bare (0001)-oriented ruthenium surface, adsorbed product of the step OMe* → H2C=O* + H* (earlier: OMe is adsorbed alone), θ = 0.99 nm⁻² by r²SCAN on r²SCAN+rVV10 geometries (remark: the product may have lower forms) -> work function with the adsorbate 4.88 eV
Mo(110), with half a layer of O in threefold hollows (2×1), reacted W(CO)6 (split into C5O5W (on Mo and O) and CO (on Mo)), coverage 0.89 per nm² by r²SCAN on r²SCAN+rVV10 geometries (remark: other products may be lower) -> work function with the adsorbate 5.19 eV